Relaxed structures from a DFT study of Nb on Sc's site in ScAl7N8 (Cm)

They can include metastable forms and reference structures, such as a clean host or a free molecule. Learned potentials proposed many of the starting structures, and made any amorphous part.

A periodic cell (Al56N64NbSc7, charge +1, atomic moments summing to 0.8 μB), relaxed in r2SCAN:
128
Lattice="-10.0372 -6.3218 -0.0035 10.0372 -6.3218 0.0035 0.0141 -6.3218 10.9645" pbc="T T T"
N -2.948 -9.48 0.001
N 1.996 -9.48 0.017
Al 0.062 -9.437 0
N -8.069 -6.322 0.027
Al -4.975 -6.322 0.029
N -3.029 -6.322 0.016
N 2.08 -6.322 0.002
Al 5.056 -6.322 0.029
N 7.046 -6.322 0.024
N -2.948 -3.164 0.001
Al 0.062 -3.207 -0.001
N 1.996 -3.163 0.017
Nb 9.937 -6.322 0.054
Al -2.461 -7.912 0.947
Al -2.461 -4.732 0.947
Al 2.545 -11.069 0.964
Al -2.498 -11.032 0.952
N -0.56 -10.956 0.954
N -0.577 -7.996 0.986
Al -7.492 -7.896 0.961
Al 2.568 -7.882 0.951
Al 7.539 -7.934 0.955
N -5.619 -7.798 0.984
N 4.456 -7.81 0.988
N -5.619 -4.845 0.984
Al 2.568 -4.761 0.951
N 4.456 -4.834 0.987
N -0.577 -4.648 0.987
N -0.56 -1.687 0.953
Al -4.983 -11.08 2.75
Al -4.991 -7.881 2.747
Al 0.041 -7.916 2.747
Al -4.991 -4.762 2.747
Al 0.041 -4.728 2.747
N -3.067 -11.076 2.754
Al 0.041 -11.036 2.773
N 1.934 -11.044 2.763
Al -9.996 -7.929 2.769
N -8.103 -7.921 2.76
N -3.081 -7.886 2.752
N 1.949 -7.915 2.758
Al 5.055 -7.885 2.753
N 6.97 -7.89 2.758
N -3.081 -4.758 2.751
N 1.949 -4.729 2.758
N -0.627 -9.482 3.533
N -5.647 -6.322 3.544
N 4.403 -6.322 3.547
N -0.627 -3.162 3.533
N -0.517 -12.643 3.643
Al 2.513 -12.644 3.646
Al -2.512 -9.475 3.641
Al 7.525 -9.491 3.645
Al 2.518 -6.322 3.647
Al -2.436 -12.644 3.658
Al -7.449 -9.489 3.662
N -5.533 -9.483 3.661
Al 2.589 -9.476 3.665
N 4.505 -9.482 3.665
Al -2.434 -6.322 3.655
N -0.513 -6.322 3.664
N -2.94 -12.644 5.477
Al 0.044 -12.643 5.509
N 1.994 -12.644 5.497
Sc 5.02 -12.643 5.481
N -7.969 -9.486 5.482
Al -4.976 -9.482 5.512
N -3.02 -9.481 5.496
Sc -0.003 -9.476 5.481
N 2.069 -9.479 5.485
Al 5.062 -9.482 5.516
N 7.017 -9.484 5.5
N -2.945 -6.322 5.478
Al 0.043 -6.322 5.515
N 1.994 -6.322 5.503
Sc 5.023 -6.322 5.486
Sc -0.003 -3.167 5.481
Al -2.458 -14.209 6.426
Al 2.561 -14.24 6.426
Al -7.475 -11.05 6.428
Al -2.458 -11.078 6.426
Al 7.575 -11.079 6.428
Al 2.561 -11.047 6.426
Al -2.462 -7.886 6.425
Al 2.562 -7.915 6.432
N -0.572 -14.131 6.465
N -0.572 -11.155 6.465
N -5.594 -10.97 6.473
N 4.445 -10.969 6.473
N -5.593 -7.996 6.469
N 4.444 -7.995 6.476
N -0.578 -7.802 6.485
N -0.578 -4.841 6.485
Al -4.982 -14.239 8.232
N -3.071 -14.235 8.239
Al 0.048 -14.2 8.223
N 1.955 -14.21 8.24
Al -9.988 -11.07 8.226
N -8.092 -11.082 8.246
N -3.071 -11.053 8.239
Al 0.048 -11.088 8.222
N 1.955 -11.077 8.239
Al -4.982 -11.048 8.232
Al 5.058 -11.042 8.229
N 6.969 -11.046 8.242
Al -4.979 -7.924 8.226
N -3.068 -7.919 8.238
Al 0.049 -7.896 8.229
N 1.945 -7.884 8.25
N -0.612 -12.644 9.025
N -5.632 -9.483 9.027
N 4.406 -9.482 9.03
Al -2.43 -15.799 9.137
N -0.509 -15.802 9.141
Al 2.527 -15.803 9.121
Al -7.467 -12.644 9.148
Al -2.495 -12.644 9.122
Al 2.598 -12.644 9.14
N 4.522 -12.644 9.149
Al 7.501 -12.644 9.112
Al -2.43 -9.488 9.137
N -0.509 -9.486 9.141
Al 2.527 -9.485 9.121
N -0.625 -6.322 9.067
N -5.549 -12.643 9.159
Sc -5.015 -15.795 10.959
Sc 0.018 -12.644 10.958
Sc -5.015 -9.492 10.959

A periodic cell (Al28N32NbSc3, charge -1, atomic moments summing to 1.9 μB), relaxed in r2SCAN with forces of up to 0.29 eV/Å left:
64
Lattice="-5.0116 6.3218 5.4805 5.0116 6.3218 -5.4805 -5.0257 6.3218 -5.484" pbc="T T T"
Al 0.042 11.051 -8.203
N -0.623 9.479 -7.411
Al -2.499 9.471 -7.316
Al -2.421 12.632 -7.288
N -0.51 12.629 -7.263
Al 0.022 6.311 -5.455
Al -4.954 9.382 -5.466
N 2.082 9.45 -5.475
N -3.003 9.472 -5.457
Sc 0.006 9.455 -5.48
Sc -5.007 12.626 -5.472
N -2.93 12.631 -5.464
N -3.005 15.789 -5.457
Al -4.952 15.86 -5.459
N -2.873 6.309 -5.423
N -0.567 7.795 -4.476
Al -2.465 7.87 -4.521
Al 2.584 7.891 -4.514
N -5.579 10.923 -4.52
Al -2.447 11.057 -4.53
N -0.56 11.126 -4.493
Al -2.445 14.202 -4.526
N -5.58 14.327 -4.521
N -5.588 7.959 -4.427
N -5.587 17.303 -4.445
N -3.065 4.715 -2.703
Al 0.041 4.755 -2.724
N 1.949 4.752 -2.703
Al -4.966 7.888 -2.711
N -3.06 7.903 -2.7
Al 0.044 7.867 -2.721
N 1.949 7.87 -2.701
Al -5.008 11.013 -2.748
N -3.107 11.011 -2.737
Al 0.071 11.047 -2.727
Al -5.009 14.246 -2.749
N -3.107 14.246 -2.735
N -0.763 12.617 -2.117
N -0.612 6.311 -1.923
N -5.632 9.461 -1.921
Al -2.607 12.628 -1.881
Al -2.43 3.145 -1.82
N -0.523 3.173 -1.83
Al -2.492 6.307 -1.832
Al -7.508 9.47 -1.833
Al -2.426 9.473 -1.817
N -0.515 9.457 -1.827
Al -7.503 12.635 -1.785
N -5.54 12.63 -1.835
Nb -0.025 12.642 -0.283
N -3.005 6.307 0.026
Sc -5.003 9.482 0.011
N -2.927 9.49 0.008
N -3.012 12.631 0.007
Al -4.962 6.311 0.056
Al -2.43 4.699 0.934
Al -2.43 7.916 0.932
N -5.569 7.811 1.003
Al -7.476 11.07 0.959
N -5.578 11.148 1.001
Al -2.427 11.051 0.966
N -3.032 4.73 2.738
N -3.03 7.891 2.733
Al -4.941 7.887 2.781

A periodic cell (Al28N32NbSc3, charge +2), relaxed in HSE06 with forces of up to 0.20 eV/Å left:
64
Lattice="-5.0116 6.3218 5.4805 5.0116 6.3218 -5.4805 -5.0257 6.3218 -5.484" pbc="T T T"
Al 0.038 11.058 -8.178
N -0.627 9.5 -7.432
Al -2.512 9.49 -7.333
Al -2.452 12.643 -7.304
N -0.528 12.643 -7.302
N -3.084 6.323 -5.483
Al 0.025 6.322 -5.46
N 1.985 6.322 -5.466
Al -4.97 9.513 -5.487
N -3.034 9.483 -5.47
Sc -0.018 9.49 -5.488
N 2.059 9.471 -5.477
N -2.971 12.643 -5.487
Al -4.968 15.775 -5.487
N -3.033 15.804 -5.47
Nb -5.023 18.96 -5.482
N -5.573 7.904 -4.552
N -0.601 7.808 -4.511
Al -2.466 7.931 -4.514
Al 2.497 7.914 -4.539
N -5.6 10.949 -4.497
Al -2.471 11.09 -4.537
N -0.584 11.159 -4.476
Al -2.471 14.196 -4.537
N -5.6 14.339 -4.497
N -5.574 17.381 -4.549
N -3.08 4.727 -2.725
Al 0.027 4.771 -2.741
N 1.945 4.756 -2.736
Al -4.974 7.906 -2.699
N -3.081 7.916 -2.725
Al 0.028 7.872 -2.741
N 1.946 7.887 -2.736
Al -4.986 11.036 -2.738
Al 0.049 11.041 -2.743
N -3.07 11.056 -2.72
N -3.07 14.231 -2.72
Al -4.986 14.251 -2.738
N -5.638 9.464 -1.953
N -0.617 6.322 -1.929
Al -7.523 9.475 -1.852
Al -7.451 12.643 -1.879
Al -2.437 3.156 -1.822
N -0.518 3.164 -1.826
Al -2.499 6.321 -1.836
Al -2.436 9.487 -1.821
N -0.518 9.478 -1.825
N -5.552 12.644 -1.822
Al -2.562 12.643 -1.839
N -0.587 12.644 -1.828
Al -4.973 6.321 0.039
N -3.019 6.322 0.019
Sc -0.013 6.322 0.008
Sc -5.03 9.475 -0.007
N -2.952 9.494 0.003
Al -2.46 4.721 0.938
Al -2.46 7.922 0.938
Al -2.515 11.052 0.941
N -5.595 7.805 1.004
Al -7.479 11.035 0.966
N -5.614 11.157 0.969
Al -4.963 7.924 2.736
N -3.07 4.753 2.759
N -3.07 7.889 2.76

A periodic cell (Al28N32NbSc3, charge +1, net moment 1 μB), relaxed in HSE06:
64
Lattice="-5.0116 6.3218 5.4805 5.0116 6.3218 -5.4805 -5.0257 6.3218 -5.484" pbc="T T T"
Al 0.036 11.041 -8.198
N -0.629 9.489 -7.426
Al -2.513 9.482 -7.328
Al -2.448 12.643 -7.312
N -0.528 12.643 -7.323
N -3.055 6.322 -5.458
Al 0.045 6.321 -5.457
N 2.025 6.321 -5.462
Al -4.96 9.528 -5.486
N -3.021 9.485 -5.469
Sc -0.021 9.488 -5.487
N 2.054 9.483 -5.478
N -2.959 12.643 -5.488
Al -4.96 15.76 -5.486
N -3.02 15.802 -5.469
Nb 4.917 6.323 -5.427
N -0.588 7.807 -4.51
Al -2.47 7.894 -4.526
Al 2.523 7.932 -4.531
N -5.577 8.005 -4.534
N -5.602 10.975 -4.5
Al -2.465 11.083 -4.538
N -0.582 11.158 -4.488
Al -2.465 14.203 -4.538
N -5.603 14.312 -4.5
N -5.578 17.282 -4.536
N -3.078 4.725 -2.724
Al 0.027 4.765 -2.743
N 1.943 4.753 -2.73
Al -4.975 7.924 -2.716
N -3.078 7.918 -2.724
Al 0.026 7.878 -2.743
N 1.943 7.89 -2.73
Al -4.994 11.046 -2.737
N -3.081 11.049 -2.726
Al 0.045 11.071 -2.737
Al -4.994 14.241 -2.738
N -3.08 14.237 -2.726
N -0.62 6.321 -1.933
N -5.641 9.476 -1.944
Al -2.536 12.643 -1.856
N -0.623 12.642 -1.894
Al -2.438 3.158 -1.824
N -0.519 3.163 -1.831
Al -2.506 6.321 -1.841
Al -7.525 9.483 -1.848
Al -2.439 9.484 -1.823
N -0.52 9.48 -1.831
Al -7.474 12.644 -1.821
N -5.549 12.643 -1.813
Al -4.978 6.321 0.027
N -3.028 6.321 0.013
Sc 0 6.322 -0.003
Sc -5.034 9.477 -0.005
N -2.959 9.481 0.002
Al -2.462 4.732 0.945
Al -2.463 7.911 0.944
Al -2.488 11.032 0.949
N -5.593 7.806 0.993
Al -7.483 11.072 0.955
N -5.6 11.158 0.97
Al -4.967 7.892 2.744
N -3.068 4.758 2.763
N -3.069 7.885 2.763

A periodic cell (Al28N32NbSc3, net moment 2 μB), relaxed in HSE06 with forces of up to 0.21 eV/Å left:
64
Lattice="-5.0116 6.3218 5.4805 5.0116 6.3218 -5.4805 -5.0257 6.3218 -5.484" pbc="T T T"
Al 0.043 11.036 -8.202
N -0.628 9.482 -7.41
Al -2.512 9.482 -7.324
Al -2.439 12.643 -7.316
N -0.52 12.643 -7.311
N -3.033 6.321 -5.481
Al 0.042 6.321 -5.454
N 2.043 6.322 -5.465
Al -4.964 9.501 -5.458
N -3.023 9.484 -5.466
Sc -0.015 9.472 -5.482
N 2.053 9.486 -5.483
Sc -5.014 12.643 -5.487
N -2.947 12.643 -5.489
Al -4.964 15.786 -5.458
N -3.023 15.802 -5.466
N -0.588 7.804 -4.498
Al -2.492 7.863 -4.549
Al 2.554 7.944 -4.521
N -5.593 8.044 -4.472
N -5.6 10.983 -4.502
Al -2.461 11.079 -4.54
N -0.579 11.146 -4.504
Al -2.462 14.208 -4.54
N -5.601 14.303 -4.502
N -5.594 17.243 -4.472
N -3.068 4.723 -2.722
Al 0.021 4.762 -2.734
N 1.933 4.753 -2.721
Al -4.968 7.929 -2.721
N -3.068 7.919 -2.722
Al 0.021 7.881 -2.734
N 1.933 7.89 -2.721
Al -4.998 11.044 -2.736
N -3.086 11.044 -2.731
Al 0.051 11.077 -2.749
Al -4.999 14.242 -2.736
N -3.086 14.243 -2.731
N -0.632 12.643 -1.99
N -0.622 6.322 -1.927
N -5.64 9.483 -1.929
Al -2.521 12.644 -1.874
Al -2.431 3.157 -1.824
N -0.512 3.153 -1.823
Al -2.506 6.321 -1.844
Al -7.523 9.482 -1.843
Al -2.433 9.486 -1.824
N -0.513 9.491 -1.823
Al -7.482 12.643 -1.804
N -5.543 12.643 -1.816
Al -4.98 6.322 0.028
N -3.029 6.321 0.011
Sc -5.027 9.492 -0.001
N -2.958 9.479 -0.003
Nb -0.22 12.645 -0.006
Al -2.458 4.731 0.94
Al -2.459 7.912 0.94
Al -7.504 11.101 0.932
N -5.591 7.819 0.976
Al -2.459 11.021 0.96
N -5.6 11.16 0.983
Al -4.961 7.888 2.732
N -3.061 4.751 2.753
N -3.062 7.891 2.753

A periodic cell (Al28N32NbSc3, charge -1, net moment 3 μB), relaxed in HSE06:
64
Lattice="-5.0116 6.3218 5.4805 5.0116 6.3218 -5.4805 -5.0257 6.3218 -5.484" pbc="T T T"
Al -0.01 11.06 -8.161
N -0.653 9.492 -7.363
Al -2.536 9.497 -7.296
Al -2.459 12.656 -7.286
N -0.545 12.662 -7.264
Al -0.017 6.339 -5.454
N 1.94 6.332 -5.459
N -2.861 6.368 -5.467
N 2.055 9.49 -5.481
N -2.973 12.655 -5.462
N -3.007 15.798 -5.464
Al -4.985 15.926 -5.486
Al -5.008 9.474 -5.442
N -3.05 9.505 -5.444
Sc -0.01 9.505 -5.437
N -0.59 7.832 -4.484
Al -2.479 7.917 -4.52
Al 2.565 7.91 -4.54
N -5.608 7.988 -4.498
N -5.605 10.998 -4.513
Al -2.469 11.096 -4.513
Al -2.48 14.221 -4.526
N -5.612 14.367 -4.51
N -0.584 11.167 -4.445
N -5.7 17.287 -4.381
N -3.107 4.745 -2.723
Al 0.001 4.775 -2.716
N 1.9 4.769 -2.685
Al -5.012 7.921 -2.75
N -3.106 7.928 -2.716
Al 0.013 7.883 -2.729
N 1.927 7.89 -2.718
Al -5.01 11.056 -2.746
N -3.106 11.063 -2.714
Al -5.022 14.28 -2.742
N -3.12 14.271 -2.727
Al 0.034 11.11 -2.619
N -0.712 12.725 -1.99
N -0.649 6.33 -1.921
N -5.655 9.494 -1.946
Al -2.459 3.176 -1.824
N -0.545 3.186 -1.817
Al -2.533 6.34 -1.839
N -0.569 9.445 -1.841
Al -7.537 9.493 -1.85
Al -2.465 9.492 -1.816
Al -7.472 12.643 -1.824
N -5.549 12.661 -1.841
Al -2.567 12.675 -1.838
Nb 0.063 12.477 -0.094
N -3.037 6.342 0.023
Sc -0.017 6.364 0.007
Sc -5.06 9.498 -0.01
N -2.997 9.503 0.007
Al -4.993 6.331 0.066
Al -2.461 4.737 0.936
Al -2.468 7.95 0.947
Al -7.5 11.092 0.931
N -5.607 7.836 0.986
Al -2.523 11.067 0.974
N -5.604 11.161 0.998
N -3.053 4.758 2.733
Al -5.004 7.928 2.744
N -3.089 7.906 2.767

A periodic cell (Al28N32NbSc3, charge -2, net moment 4 μB), relaxed in HSE06:
64
Lattice="-5.0116 6.3218 5.4805 5.0116 6.3218 -5.4805 -5.0257 6.3218 -5.484" pbc="T T T"
Al -0.014 11.078 -8.2
N -0.647 9.505 -7.391
Al -2.526 9.497 -7.315
Al -2.457 12.659 -7.273
N -0.544 12.659 -7.243
Al -0.082 6.337 -5.455
N 1.886 6.337 -5.457
Al -4.986 9.366 -5.478
Sc -0.027 9.509 -5.458
N 2.033 9.481 -5.485
N -2.97 12.658 -5.451
Al -4.986 15.951 -5.478
N -2.729 6.337 -5.433
N -3.012 9.513 -5.449
N -3.012 15.804 -5.449
Al -2.47 7.916 -4.526
N -0.576 7.852 -4.466
Al 2.514 7.902 -4.523
N -5.593 10.949 -4.539
Al -2.465 11.097 -4.507
N -0.576 11.162 -4.454
Al -2.465 14.22 -4.507
N -5.593 14.368 -4.539
N -5.677 7.975 -4.426
N -5.677 17.342 -4.425
Al -5.038 11.037 -2.758
Al -5.038 14.279 -2.758
N -3.111 4.746 -2.717
Al 0.009 4.776 -2.711
N 1.912 4.781 -2.687
Al -5.026 7.918 -2.72
N -3.112 7.928 -2.717
Al 0.009 7.897 -2.711
N 1.912 7.893 -2.687
N -3.141 11.045 -2.726
N -3.141 14.272 -2.726
Al 0.035 11.111 -2.627
N -0.807 12.659 -2.041
N -0.649 6.337 -1.917
N -5.658 9.491 -1.911
N -5.56 12.658 -1.867
Al -2.47 3.172 -1.824
N -0.57 3.209 -1.83
Al -2.533 6.337 -1.842
Al -7.537 9.499 -1.834
Al -2.47 9.501 -1.824
N -0.57 9.465 -1.83
Al -7.516 12.659 -1.818
Al -2.624 12.658 -1.835
N -3.024 6.337 0.02
Sc -0.015 6.337 0.013
Sc -5.039 9.486 0.023
N -2.978 9.514 -0.005
Al -4.986 6.337 0.085
Al -2.447 4.714 0.924
Al -2.447 7.959 0.924
N -5.588 7.833 1.026
Al -7.481 11.079 0.955
N -5.587 11.143 1.015
Al -2.497 11.093 0.957
N -3.044 4.743 2.714
N -3.044 7.93 2.714
Al -4.976 7.885 2.853
Nb -4.864 6.336 5.296

A periodic cell (Al28N32NbSc3, charge -4), relaxed in HSE06 with forces of up to 0.16 eV/Å left:
64
Lattice="-5.0116 6.3218 5.4805 5.0116 6.3218 -5.4805 -5.0257 6.3218 -5.484" pbc="T T T"
Al 0.146 11.05 -8.159
N -0.609 9.491 -7.46
Al -2.485 9.544 -7.394
Al -2.413 12.643 -7.419
Al -2.485 15.742 -7.394
N -0.482 12.643 -7.269
N -2.917 9.624 -5.555
N -2.917 15.662 -5.556
Sc -0.076 9.415 -5.471
Al -4.84 9.503 -5.495
Sc -4.969 12.643 -5.451
N -2.907 12.643 -5.512
Al -4.84 15.784 -5.496
Al -0.591 6.322 -5.437
Nb 4.603 6.321 -5.396
N 2.009 9.428 -5.429
Al 2.392 7.625 -4.709
N -5.583 14.358 -4.55
Al -2.752 7.925 -4.516
N -4.747 8 -4.492
N -5.583 10.929 -4.55
Al -2.4 11.117 -4.531
N -0.522 11.15 -4.501
Al -2.4 14.169 -4.531
N -4.746 17.286 -4.492
N -0.815 7.912 -4.393
N 1.899 4.767 -2.776
N 1.899 7.875 -2.776
Al -4.968 11.053 -2.768
Al -4.968 14.233 -2.769
Al -0.011 4.749 -2.743
Al -4.866 7.914 -2.679
Al -0.011 7.894 -2.743
N -3.056 11.065 -2.734
Al 0.071 11.073 -2.734
N -3.056 14.222 -2.735
N -2.988 4.713 -2.517
N -2.989 7.93 -2.517
N -5.62 9.474 -1.98
N -5.664 12.643 -2.045
N -0.502 12.643 -2
N -0.559 6.321 -1.875
Al -7.529 12.643 -1.916
N -0.485 3.134 -1.795
Al -2.434 6.321 -1.754
N -0.486 9.509 -1.796
Al -2.398 3.086 -1.736
Al -2.399 9.557 -1.735
Al -2.491 12.643 -1.59
N -7.682 12.643 -0.081
Sc -5.088 9.55 0.009
N -3.765 12.643 -0.048
Al -4.918 6.321 0.05
N -2.974 6.322 0.09
N -3.003 9.537 0.051
Al -2.619 11.34 0.771
Al -2.447 4.657 0.934
Al -2.447 7.986 0.934
N -5.534 7.815 0.979
Al -7.764 11.039 0.965
N -5.826 11.053 1.088
N -3.057 4.697 2.724
Al -4.94 7.892 2.746
N -3.057 7.946 2.724

A periodic cell (Al28N32NbSc3, charge -3, net moment 1 μB), relaxed in HSE06 with forces of up to 0.17 eV/Å left:
64
Lattice="-5.0116 6.3218 5.4805 5.0116 6.3218 -5.4805 -5.0257 6.3218 -5.484" pbc="T T T"
Al 0.16 11.049 -8.153
N -0.606 9.494 -7.46
Al -2.483 9.535 -7.393
Al -2.424 12.643 -7.378
Al -2.482 15.751 -7.393
N -0.489 12.643 -7.281
N -2.909 9.615 -5.552
N -2.909 15.672 -5.553
Al -0.561 6.321 -5.459
Sc -0.084 9.426 -5.469
Al -4.833 9.496 -5.489
N -2.922 12.643 -5.502
Al -4.833 15.791 -5.489
Nb 4.604 6.321 -5.406
N 2.013 9.42 -5.434
Sc -4.988 12.643 -5.437
Al 2.364 7.652 -4.691
Al -2.734 7.916 -4.518
N -4.742 7.98 -4.49
N -5.59 10.915 -4.549
Al -2.406 11.113 -4.537
N -0.53 11.161 -4.487
Al -2.406 14.174 -4.537
N -5.59 14.371 -4.549
N -4.742 17.307 -4.489
N -0.782 7.898 -4.401
N 1.917 4.774 -2.778
N 1.917 7.869 -2.778
Al -4.977 11.041 -2.776
Al -4.978 14.246 -2.776
Al -0.004 4.749 -2.739
Al -4.852 7.915 -2.672
Al -0.004 7.894 -2.739
N -3.061 11.055 -2.739
Al 0.057 11.074 -2.722
N -3.061 14.231 -2.739
N -2.974 4.719 -2.526
N -2.974 7.924 -2.526
N -5.617 9.471 -1.98
N -5.64 12.643 -2.045
N -0.547 6.321 -1.873
Al -7.503 12.643 -1.912
N -0.589 12.643 -1.948
N -0.486 3.131 -1.789
Al -2.422 6.321 -1.753
N -0.485 9.511 -1.789
Al -2.4 3.107 -1.743
Al -2.4 9.536 -1.743
Al -2.58 12.643 -1.684
N -7.674 12.643 -0.084
N -3.702 12.643 -0.089
Al -4.92 6.321 0.047
Sc -5.095 9.539 0.011
N -2.999 9.544 0.047
N -2.976 6.322 0.086
Al -2.648 11.312 0.789
Al -2.453 4.659 0.934
Al -2.453 7.983 0.934
N -5.541 7.804 0.993
Al -7.745 11.049 0.962
N -5.794 11.066 1.079
N -3.069 4.712 2.729
N -3.07 7.931 2.729
Al -4.955 7.891 2.759

A periodic cell (Al28N32NbSc3, charge -2), relaxed in HSE06 with forces of up to 0.26 eV/Å left:
64
Lattice="-5.0116 6.3218 5.4805 5.0116 6.3218 -5.4805 -5.0257 6.3218 -5.484" pbc="T T T"
N -0.889 11.188 -9.676
Al 0.015 11.072 -8.099
Al -2.504 9.5 -7.289
N -0.611 9.49 -7.332
Al -2.426 12.634 -7.283
N -0.504 12.675 -7.186
N -2.722 15.618 -5.553
Al -4.786 15.986 -5.574
Al -0.058 6.322 -5.483
N 1.868 6.343 -5.484
N -2.825 6.402 -5.524
N 2.086 9.487 -5.478
N -2.951 12.612 -5.454
Sc -5.019 12.727 -5.475
Al -4.981 9.473 -5.446
N -3.017 9.507 -5.437
Sc 0.026 9.497 -5.399
Nb -4.847 18.556 -5.36
Al 2.614 7.867 -4.583
N -5.569 7.973 -4.555
N -0.581 7.811 -4.501
Al -2.458 7.916 -4.532
N -5.558 11.02 -4.529
Al -2.418 11.079 -4.499
Al -2.381 14.129 -4.507
N -5.541 14.472 -4.527
N -0.533 11.154 -4.391
Al 0.048 7.841 -2.762
N 1.974 7.848 -2.765
Al -4.97 7.882 -2.799
Al -4.943 11.054 -2.765
N -3.086 4.734 -2.71
Al -0.022 4.752 -2.721
N -3.074 7.908 -2.726
N -3.041 11.064 -2.704
N -3.064 14.243 -2.722
Al -4.97 14.299 -2.75
N 1.859 4.754 -2.645
Al 0.07 11.079 -2.502
N -5.564 9.477 -2.016
N -0.621 6.315 -1.918
Al -7.434 9.441 -1.923
N -0.546 9.364 -1.885
Al -7.418 12.651 -1.865
N -5.518 12.661 -1.89
Al -2.43 3.164 -1.822
N -0.527 3.171 -1.807
Al -2.498 6.329 -1.845
Al -2.439 9.471 -1.801
Al -2.491 12.66 -1.794
N -0.616 12.701 -1.816
N -2.96 6.356 0.037
Sc -5.161 9.439 -0.015
N -3.04 9.515 0.002
Al -4.916 6.313 0.126
Al -7.594 11.012 0.839
Al -2.416 4.733 0.936
Al -2.423 8.01 0.942
N -5.622 11.139 0.982
Al -2.654 11.098 0.982
N -5.522 7.769 1.082
N -3.008 4.742 2.737
Al -4.952 7.884 2.832
N -3.033 7.916 2.763

A periodic cell (Al28N32NbSc3, charge -2, net moment 2 μB), relaxed in HSE06:
64
Lattice="-5.0116 6.3218 5.4805 5.0116 6.3218 -5.4805 -5.0257 6.3218 -5.484" pbc="T T T"
Al -0.019 11.084 -8.2
N -0.642 9.505 -7.392
Al -2.523 9.504 -7.317
Al -2.461 12.66 -7.27
N -0.547 12.659 -7.23
N -2.73 6.329 -5.46
Al -0.08 6.334 -5.46
N 1.88 6.338 -5.459
Al -4.988 9.35 -5.477
N -3.012 9.514 -5.452
Sc -0.031 9.504 -5.459
N 2.031 9.481 -5.478
Al -4.98 15.995 -5.487
N -2.974 12.657 -5.448
N -3.001 15.796 -5.445
N -0.582 7.845 -4.469
Al -2.477 7.911 -4.536
Al 2.505 7.897 -4.518
N -5.595 10.941 -4.535
Al -2.469 11.095 -4.511
N -0.579 11.158 -4.453
Al -2.462 14.215 -4.505
N -5.583 14.385 -4.545
N -5.688 7.952 -4.416
N -5.691 17.367 -4.416
Al -5.03 11.036 -2.759
Al -5.026 14.285 -2.765
N -3.114 4.745 -2.72
Al 0.005 4.775 -2.709
N 1.905 4.784 -2.684
Al -5.032 7.911 -2.713
N -3.119 7.92 -2.723
Al 0.002 7.89 -2.711
N 1.904 7.895 -2.683
N -3.134 11.044 -2.727
N -3.127 14.266 -2.721
Al 0.026 11.083 -2.638
N -0.778 12.642 -2.021
N -0.654 6.333 -1.915
N -5.659 9.492 -1.913
N -5.551 12.662 -1.877
Al -2.469 3.174 -1.821
N -0.571 3.207 -1.828
Al -2.535 6.333 -1.843
Al -7.541 9.501 -1.828
Al -2.477 9.493 -1.826
N -0.582 9.451 -1.836
Al -7.49 12.675 -1.836
Al -2.611 12.653 -1.829
N -3.02 6.339 0.023
Sc -0.02 6.339 0.015
Sc -5.047 9.484 0.025
N -2.985 9.519 -0.007
Al -4.982 6.335 0.093
Al -2.449 4.716 0.93
Al -2.437 7.97 0.918
Al -7.487 11.077 0.946
N -5.585 7.827 1.036
N -5.591 11.145 1.014
Al -2.502 11.099 0.96
N -3.054 4.756 2.728
N -3.035 7.939 2.708
Al -4.967 7.884 2.855
Nb -4.849 6.373 5.29

A periodic cell (Al28N32NbSc3, charge -1, net moment 1 μB), relaxed in HSE06 with forces of up to 0.11 eV/Å left:
64
Lattice="-5.0116 6.3218 5.4805 5.0116 6.3218 -5.4805 -5.0257 6.3218 -5.484" pbc="T T T"
Al -0.013 11.063 -8.165
N -0.651 9.495 -7.363
Al -2.535 9.497 -7.296
Al -2.46 12.655 -7.288
N -0.544 12.662 -7.256
Al -0.016 6.339 -5.457
N 1.94 6.334 -5.462
N -2.862 6.364 -5.481
N 2.055 9.49 -5.48
N -2.974 12.655 -5.464
N -3.002 15.797 -5.459
Al -4.982 15.945 -5.493
Al -5.009 9.472 -5.439
N -3.051 9.502 -5.442
Sc -0.009 9.503 -5.439
N -0.592 7.83 -4.487
Al -2.481 7.912 -4.523
Al 2.556 7.909 -4.534
N -5.618 7.992 -4.482
N -5.604 10.997 -4.512
Al -2.471 11.096 -4.516
Al -2.482 14.218 -4.525
N -5.612 14.374 -4.511
N -0.585 11.163 -4.446
N -5.7 17.304 -4.385
N -3.108 4.743 -2.723
Al 0.001 4.773 -2.716
N 1.899 4.767 -2.685
Al -5.015 7.921 -2.739
N -3.11 7.925 -2.719
Al 0.009 7.881 -2.731
N 1.924 7.892 -2.713
Al -5.007 11.055 -2.745
N -3.102 11.061 -2.716
Al -5.019 14.284 -2.745
N -3.116 14.266 -2.724
Al 0.038 11.089 -2.626
N -0.695 12.706 -1.982
N -0.649 6.328 -1.921
N -5.655 9.496 -1.942
Al -2.456 3.173 -1.824
N -0.542 3.181 -1.815
Al -2.531 6.339 -1.842
N -0.578 9.438 -1.846
Al -7.538 9.495 -1.844
Al -2.47 9.488 -1.814
Al -7.461 12.646 -1.833
N -5.544 12.662 -1.847
Al -2.561 12.67 -1.838
Nb 0.054 12.52 -0.089
N -3.033 6.343 0.021
Sc -0.018 6.367 0.007
Sc -5.067 9.496 -0.004
N -3.004 9.507 0.008
Al -4.99 6.33 0.071
Al -2.461 4.738 0.934
Al -2.468 7.956 0.945
Al -7.502 11.093 0.928
N -5.609 7.831 0.991
Al -2.521 11.071 0.974
N -5.604 11.163 0.998
N -3.051 4.76 2.733
Al -5.002 7.922 2.745
N -3.088 7.908 2.765
